Calculated properties

Within GAM, Cs4K2Rb2Se3S in Fmm2 is found to have an energy relative to the composition-weighted average of Cs2KRbS2 and Cs2KRbSe2 in their P-4m2 forms of 2.171 meV atom⁻¹.